{"formula": "amorphous Al2O3 with 7.2 OH per nm²", "case": "reaction CHO2* + H* → HCOOH at a full inhibitor layer of HCOOH (bound by HCOOH + OH* → CHO2* + H2O; 4.5 per nm²), 1.11 nm² cell", "xc": "transition-state theory on ωB97M-V//r2SCAN+rVV10", "remark": "r2SCAN+rVV10 missed its lab check on layers' densities and losses; one patch of a glass that a learned potential made; other bonds change too; the slab has a lower form", "Arrhenius activation energy in the forward direction at 250 °C [eV]": 1.11, "log10 k_fwd (k_fwd in s⁻¹) at 250 °C": 2.8, "log kb (base 10, backward reaction, s⁻¹) at 250 °C": 11.5, "activation energy from the local Arrhenius slope for gaseous product desorption at 250 °C [eV]": 0.42, "base-10 logarithm of the product desorption rate constant in s⁻¹ at 250 °C": 12.5}
{"formula": "non-crystalline SiO2 with 4.1 surface OH groups per square nanometer", "case": "reaction C7H18NO2Si* + H* → C3H9N + C4H10O2Si* at a full inhibitor layer of (3-aminopropyl)triethoxysilane (bound by APTES + H* → SiC7H18NO2* + C2H6O; 1.4 per nm²), supercell area of 1.45 nm²", "xc": "transition-state theory on rev-vdW-DF2//r2SCAN+rVV10", "remark": "r2SCAN+rVV10 missed its lab check on layers' densities and losses; a higher saddle may lie on the way; one patch of a glass that a learned potential made; the saddle covers only part of the step; the slab has a lower form", "Arrhenius activation energy in the forward direction at 250 °C [eV]": 2.38, "log10 k_fwd (k_fwd in s⁻¹) at 250 °C": -8.8, "log kb (base 10, backward reaction, s⁻¹) at 250 °C": -4.4}
{"formula": "amorphous HfO2 with 6.7 OH per nm²", "case": "reaction C3H9OSi* + H* → C3H10OSi at a full inhibitor layer of chlorotrimethylsilane (bound by SiMe3Cl + H* → SiC3H9* + HCl; 2.5 per nm²), 1.19 nm² cell", "xc": "transition-state theory on rev-vdW-DF2//r2SCAN+rVV10", "remark": "r2SCAN+rVV10 missed its lab check on layers' densities and losses; one patch of a glass that a learned potential made", "Arrhenius activation energy in the forward direction at 250 °C [eV]": 0.64, "log10 k_fwd (k_fwd in s⁻¹) at 250 °C": 6.3, "activation energy from the local Arrhenius slope for gaseous product desorption at 250 °C [eV]": 1.22, "base-10 logarithm of the product desorption rate constant in s⁻¹ at 250 °C": 6.7}